Simulation summary

Q: What does PBE0-D3(BJ)/SMD//B3LYP-D4 with no outer waters give for the aqueous equilibrium [Fe(H2O)6]²⁺ + C2H3O2⁻ ⇌ [Fe(C2H3O2)(H2O)5]⁺ + H2O (ligand, in any protonation state: acetate) (remark: the same calculation in ωB97M-V/SMD missed its lab check; the method's mean absolute error on like measurements is 8.8 log units)?
A: The binding constant expressed as log10 K at 25 °C is 7.5.

Task: estimate the LAK on r2SCAN geometries result for a Ga atom (with a share of the trapped electrons; neighbours O at 1.89, 1.90 and 2.03 Å; nearest metal In at 2.71 Å; 2.91 Å from the defect) at an O vacancy holding one H (charge -1; as H on metal; the missing O was bonded to 2 Ga and 1 Zn; nearest metals Zn at 1.7 Å, Ga at 1.7 Å, Ga at 2.9 Å, Ga at 3.5 Å and In at 3.8 Å) in a-InGaZnO4 at a low density of 4.75 g/cm³ (remark: such values missed their lab check; a learned potential made the glass; metals trap two of the electrons, and in HSE06 such forms are almost never as stable as charge +1; the sign means little, as η is near 1).
Answer: C_Q (e²qQ/h) of ⁷¹Ga 18.5 MHz and ηQ 0.98

Q: What does ωB97M-V//ωB97X-D3(BJ) give for gaseous Ru(allyl)(cod)⁻ (anion of: (allyl)(1,5-cyclooctadiene)ruthenium)?
A: The spin multiplicity of the lowest electronic state is 1.

Q: What does DD-PBE0 give for substitutional F on the O site in amorphous In-Ga-O (In:Ga = 3:1) (where the host O had one 1.85 Å bond to Ga and three bonds to In of 2.17, 2.31 and 2.32 Å) (remark: a learned potential made the glass; not checked against measurements; one site in one model)?
A: The incorporation energy of ½F2 into the O vacancy (initial charge 0, final charge +1, Fermi energy at the CBM, negative if exothermic) is -4.00 eV and the incorporation energy of ½F2 into the O vacancy (initial charge +2, final charge +1, Fermi energy at the CBM, negative if exothermic) is -4.67 eV.

Task: estimate the DFT-HSE06 result for the H(i)–N(O) center in wurtzite zinc(II) oxide (P63mc, hexagonal) (most stable configuration of each charge state) (remark: not checked against measurements).
Answer: formation energy relative to the unstrained crystal at -1.5% hydrostatic volume strain, charge +1, Fermi energy at the valence band edge 122 meV, formation energy relative to the unstrained crystal at +1.5% hydrostatic volume strain, charge +1, Fermi energy at the valence band edge -125 meV, formation energy at -2% (001) biaxial strain relative to the unstrained crystal, charge state +1, Fermi level at the valence band maximum 182 meV, formation energy at +2% (001) biaxial strain relative to the unstrained crystal, charge state +1, Fermi level at the valence band maximum -234 meV, formation energy at -1% strain under [100] uniaxial stress relative to the unstrained crystal, charge state +1, energetically most favourable orientation, Fermi level at the valence band maximum 34 meV and formation energy at +1% strain under [100] uniaxial stress relative to the unstrained crystal, charge state +1, energetically most favourable orientation, Fermi level at the valence band maximum -26 meV

Q: What does PBEsol ΔSCF on r2SCAN+rVV10 geometries give for a C atom (in a molecule with no bond to the surface; bonded to H and 2 N; C-N 1.33 Å) of intact adsorbed 1,2,4-triazole on α-cristobalite SiO2(101) with 4.9 single silanols per nm² (coverage 0.61 per nm²) (remark: not checked against measurements)?
A: The core-level C 1s binding-energy shift (relative to C bonded to H and 2 N in gaseous triazole, 1.32 and 1.34 Å from its heavy neighbours) is 0.16 eV.

Q: What does transition-state theory on HSE06-D3(BJ)//r2SCAN+rVV10 with a ωB97M-V cluster correction give for the etch step (*Si)3Si(OH) + HCl(g) → (*Si)3SiCl + H2O(g) (HCl replacing OH) on Si(111):OH (one OH bound to each first-layer Si) (1.15 nm² slab model) (remark: r2SCAN+rVV10 missed its lab check on barriers; a higher saddle may lie on the way; a lower path may exist; the saddle covers only a later part of the step)?
A: The log10 of the rate of passage through the TS in s⁻¹ per free site from the gas-phase reactant at 1 Torr and 25 °C is -2.2, the log10 of the rate of passage through the TS in s⁻¹ per free site from the gas-phase reactant at 1 Torr and 250 °C is -0.5, the log10 of the rate of passage through the TS in s⁻¹ per free site from the gas-phase reactant at 1 Torr and 600 °C is 0.5, the log₁₀ k at 25 °C (barrier crossing from the start of the path, k in s⁻¹) is 2.2, the log₁₀ k at 250 °C (barrier crossing from the start of the path, k in s⁻¹) is 6.8 and the log₁₀ k at 600 °C (barrier crossing from the start of the path, k in s⁻¹) is 9.2.

Task: estimate the PBEsol (partly with r2SCAN force constants) + T-matrix result for Ru on Si's site in 3C-SiC (F-43m) (neutral) (remark: not checked against measurements; from a small supercell, whose images affect the defect strongly).
Answer: frequency of resonant phonon scattering 4.1 THz

Q: What does r2SCAN+rVV10//rev-vdW-DF2 give for the reaction Ir(acac)3* → Ir(CH3C(O)CC(CH3)O)(acac)2* + H* on Ir(111) precovered with 3.7 NH per nm² (1.61 nm² cell, acac: acetylacetonate) (remark: the same calculation in rev-vdW-DF2 missed its lab check on clean surfaces' barriers; the layer rearranges into a higher form than its reference, and a lower one may exist; the search may have missed a lower arrangement of the layer)?
A: The forward barrier Ea,fwd, referenced to the adsorbed reactant is 0.03 eV.

Q: What does DFT-r2SCAN give for a Zn atom (bonded to 4 O; 3.17 Å from the defect) at an O vacancy (charge +2; the missing O was bonded to 4 Zn; nearest metals Zn at 2.0 Å, Zn at 2.4 Å, Zn at 2.4 Å, Zn at 2.5 Å and Zn at 3.2 Å) in amorphous In-Zn oxide (In:Zn = 1:5) (remark: not checked against measurements; a learned potential made the glass; includes a lasting rearrangement of the glass; without the cell's charged background, about 0.2 eV higher per unit of positive charge; with the core hole its sign may differ)?
A: The initial-state Zn 1s binding energy relative to the average for zinc in the defect-free film is -0.05 eV and the defect-induced initial-state shift in the Zn 1s binding energy of the same atom is 0.10 eV.

Task: estimate the HSE06 at r2SCAN's lattice result for the H(i)–V(Si) center in zinc-blende Si0.5Ge0.5 (an ordered alloy, charge -1, C3v symmetry, local vibrational mode: the highest of 2, mainly a stretch of Ge-H) (remark: the ground state's spin is unsure; another spin is lower in r2SCAN).
Answer: harmonic frequency calculated in the 64-atom host supercell with one k-point 2001 cm⁻¹

Q: What does r2SCAN+rVV10 give for the reaction Si-C + H2O → Si-OH + H-C of one molecule with one Si-C bond in Si32C16O48H32 supercell representing OSG (SiCOH) with one CH2 bridge per three oxygen bridges (at a typical Si–C linkage of 1.86 Å, target Si bonded to 3 O and 1 C, leaving C to 2 H and 2 Si, with Si–C–X angles of 106°, 109° and 117°) (remark: not checked against measurements; the glass is a bond-switching model)?
A: The energy of the pre-reaction complex relative to the gas-phase molecule and the bare glass is -0.45 eV.

Task: estimate the r2SCAN-D4//ωB97X-D3(BJ) result for the gas-phase ion-pair formation e⁻ + MoSF4 → MoF4⁺ + S⁻ + e⁻ (remark: not checked against measurements).
Answer: 0 K thermochemical limit for the reaction 11.31 eV

Task: estimate the DFT-HSE06 result for C substituting for O in a W(110)/monoclinic HfO2(010)/W(110) stack (d = 1.4 Å from the electrode's outermost plane, interface 1, 1 Hf + 2 W coordination, 9.4×10¹³ cm^-2) (remark: one site in one model; the defect moves or rebonds away from this site; includes a wider rearrangement of the stack; only its sign was checked against measurements).
Answer: shift of the metal/oxide barrier for electrons (positive toward higher effective work function) 0.04 eV

Q: What does DFT-r2SCAN give for the Σ5 (110)/(7-10)[001] asymmetric tilt grain boundary in bcc W (remark: this method missed its lab check)?
A: The EGB is 2.904 J m⁻² and the areal excess volume is 0.32 Å.

Task: estimate the HSE06 on r2SCAN geometries result for an O atom (bonded to 3 In; 3.90 Å from the defect) at interstitial H (charge -1; as H on metal; nearest metals In at 1.7 Å, In at 2.0 Å, In at 3.0 Å, In at 3.1 Å and In at 3.1 Å) in amorphous form of In2O3 (remark: such values missed their lab check; a learned potential made the glass; usually not the lowest form at this charge; includes a lasting rearrangement of the glass).
Answer: NQCC C_Q for ¹⁷O 5.28 MHz

Task: estimate the r2SCAN+rVV10 with HSE06 band edges result for the La(Mo) defect in rhombohedral molybdenum disulphide (remark: a charge may not be stable; a further charge may be stable; this method missed its lab check).
Answer: minimum stable charge state -3 e

Q: What does ωB97M-V//ωB97X-D3(BJ) give for gaseous BH3(NH3) (name: amminetrihydridoboron) (remark: not checked against measurements)?
A: The VIE is 10.68 eV and the adiabatic ionisation potential (AIP) is 9.14 eV.

Task: estimate the r2SCAN+rVV10 result for a shorted metal-ferroelectric-metal structure of Pca2_1 Hf0.5Zr0.5O2(001) with Mo(110) as top and bottom electrodes (8 cation planes thick, ordered alloy, bcc Mo strained to fit the film, abrupt single-domain model, polarization counted from cubic fluorite, with Al in place of all the outermost cations and 1/2 O removed for each outermost cation at its top interface, polarized away from the top interface, at the interface that the polarization points away from) (remark: not checked against measurements; the film reconstructed here).
Answer: d_int (last cation plane of the film to first plane of the electrode) 2.82 Å, rumpling of the electrode's first atomic plane 0.16 Å, net charge of the nearer electrode half by Bader partitioning, normalised to interface area 2.24 e/nm², average net charge on the film's outermost oxygen atoms from Bader analysis -1.30 e and greatest out-of-plane protrusion of the film's O atoms past its interfacial cation layer 1.57 Å

Task: estimate the BEEF-vdW on rescaled rev-vdW-DF2 geometries result for one Sn-for-Si substitution 2.7 Å deep in IrSi(011) with Si termination (indexed with b < a < c) (remark: the same calculation in rev-vdW-DF2 missed its lab check on pure metals).
Answer: energy to substitute tin for silicon, with solid α-tin and solid silicon as reservoirs 1.55 eV

Q: What does HSE06 on r2SCAN+rVV10 geometries give for antipolar orthorhombic Pbca HfO2 with 1.56% uncompensated O vacancies on the O sites (unstrained Hf32O63 supercell) (remark: not checked against measurements)?
A: The theoretical E_gap (counting any defect levels) is 2.76 eV.

Q: What does PBEsol on rescaled r2SCAN geometries give for a freestanding 1.37-nm-thick (111)-oriented thin film of Mo (molybdenum) (Im-3m, cubic) (15 ML, T = 300 K, I ∥ [10-1]) (remark: not checked against measurements)?
A: The G_ball/W is 9.24 G₀/nm, the area-specific ballistic conductance G_bal/A is 0.528 ×10¹⁵ S/m², the conductance per unit cross section relative to bulk in the ballistic limit is 0.428 and the σ/σ_bulk (same constant τ) is 0.144.

Q: What does PBE0-D3(BJ) on r2SCAN+rVV10 geometries give for the reaction Al-N + H2O → Al-OH + H-N of one molecule with one Al-N bond in amorphous Al3O3N network (for a representative 1.89 Å bond between the Al under attack (bound to 2 O, 2 N) and the leaving-group N (bound to 4 Al, at 95°, 105° and 127° to the bond)) (remark: a learned potential made the glass)?
A: The theoretical zone-centre energy gap of the cell prior to the molecule's arrival is 5.47 eV.

Q: What does DFT-r2SCAN give for the C(O) defect in m-hafnia (most stable configuration of each charge state) (remark: the supercell may bias an open shell's anisotropy; not checked against measurements)?
A: The linear strain dependence of the formation energy under in-plane biaxial tension on (001), defect charge +3, Fermi level pinned at the valence band edge is -51 meV/% and the strain coefficient of the formation energy for uniaxial stress along [100], tension positive, charge state q = +3, EF = VBM is 59 meV/%.